First-principles data

Compound & Case & Method & Remark & Zr 3d5/2 binding energy (referenced to the vacuum level of the adsorbate-free surface, calibrated to one measured line) [eV] \\
\hline
hydroxylated monoclinic ZrO2(-111) surface (4.5 bridging OH/nm²) & surface Zr atom (bonded to 6 O, and to F of the adsorbate; 1.6 Å below the adsorbate-free surface's top heavy atom) beside intact adsorbed SF6, θ = 0.75 nm⁻² & PBEsol ΔSCF on r²SCAN+rVV10 geometries & its lab check passed, but had no case like this; its calibration, in a metal, may not carry over; less sure for a transition metal in a compound & 185.61 \\